First-principles data

compound & theory & remark & thermochemical threshold energy at 0 K [eV] \\
\hline
H⁺ fragment ion production via e⁻ + BHI → BI + H⁺ + 2e⁻ in the gas phase & CCSD(T)//ωB97X-D3(BJ) & not checked against measurements & 16.40 \\